formula & symmetry & method & sizes of spin moments (with spin-orbit coupling, Pu) [μB] & net spin moment (with spin-orbit coupling) [μB per formula unit] \\
\hline
Sr2ScPuO6 & P21/c & DFT (r2SCAN) & 2.54 & 2.83 \\